Calculated properties

| compound | system | method | average length of the stretching bonds [angstrom] | Cartesian spring constant between the bonded atoms along the internuclear axis [eV/Å²] | HB length (H...O) [angstrom] |
|---|---|---|---|---|---|
| hydroxylated α-cristobalite SiO2(101) (single silanols, 4.9 OH/nm²) | band of the O-H stretch of weakly hydrogen-bonded OH bonded to Si (the higher in wavenumber of 2 such; 2 modes per cell) at the reacting site before the step O-SiMe3* + MoO2Cl2 → O-MoO2Cl* + SiMe3Cl (earlier: SiMe3(NMe2) binds at O-H and loses NMe2 as HNMe2), 1.6 nm² surface cell | r2SCAN+rVV10 | 0.965 | 48.6 | 2.42 |